First-principles data

HSE06 run on regular Ga atom (as a self-trapping site) near the interface of amorphous SiO2 on amorphous InGaZnO4 (model 2), 6.1 Å into the amorphous InGaZnO4 from interface 2, at a site bonded to 4 O (remark: one site in one model; shallow levels aren't counted) finished: only stable charge state within the gap of amorphous InGaZnO4 = 0.00 e
HSE06 run on oxygen vacancy near the a-Al2O3/a-InGaZnO4 interface, 2.0 Å into the amorphous Al2O3 from interface 2 (remark: one site in one model; shallow levels aren't counted; a lower structure may be missing) finished: only stable charge state within the gap of amorphous InGaZnO4 = 2 e